First-principles data

In3GaAsSb3 (R3m), (11-20) surface, 4.5 Å film
functional: r²SCAN
computed lowest direct bandgap: 1.651 eV

(010) YCuSTe surface (P2₁/c, monoclinic), film thickness 7.4 Å
functional: HSE06
computed lowest direct bandgap: 1.562 eV

RbBeCl3 (Cmc21), (010) surface, 13.7 Å film
functional: HSE06
computed lowest direct bandgap: 6.412 eV

InAlS₃ (C2/m, monoclinic), freestanding sheet, number of layers: 1
functional: GW (G0W0 from PBEsol)
computed lowest direct bandgap: 3.809 eV

YSbS₃ (P2₁/m, monoclinic)
functional: LDA
computed lowest direct bandgap: 0.762 eV

(010) BeHgZnTe₃ surface (Imm2, orthorhombic), film thickness 8.5 Å
functional: HSE06
computed lowest direct bandgap: 1.983 eV

(101) BaCaPb surface (P4/nmm, tetragonal), film thickness 4.4 Å
functional: GGA-PBEsol
remark: doubtful: the gap is so narrow that the bands may be crossed or inverted
computed lowest direct bandgap: 0.141 eV

(100) MgCd₂Hg₂S₅ surface (Imm2, orthorhombic), film thickness 6.2 Å
functional: HSEsol
computed lowest direct bandgap: 1.940 eV

(112̄0) FrYO₂ surface (P6₃/mmc, hexagonal), film thickness 5.3 Å
functional: r2SCAN+D3(BJ)
computed lowest direct bandgap: 1.809 eV

(100) BaAl₂S₄ surface (P4/nbm, tetragonal), film thickness 7.7 Å
functional: rev-vdW-DF2
computed lowest direct bandgap: 3.185 eV
lab value: bulk BaAl2S4 (cubic, Pa-3): band gap = 4.1 eV

HfZr2S6 (R-3), sheet, 2 layers
functional: N12-SX
computed lowest direct bandgap: 2.520 eV

(100) Na₃Tl₂Br₅ surface (C2/m, monoclinic), film thickness 18.9 Å
functional: HSE03+SOC
computed lowest direct bandgap: 3.654 eV

(001) scheelite-type SrZnF₄ surface, film thickness 5.8 Å
functional: GLLB-SC
computed lowest direct bandgap: 9.698 eV

CaMg₂S₃ (Immm, orthorhombic)
functional: GGA-PBEsol
computed lowest direct bandgap: 3.077 eV

(010) Ag₂S₃ surface (Fdd2, orthorhombic), film thickness 12.3 Å
functional: HISS
computed lowest direct bandgap: 2.951 eV

(010) ScInN₂ surface (Pmc2₁, orthorhombic), film thickness 12.2 Å
functional: GGA-PBEsol
computed lowest direct bandgap: 1.671 eV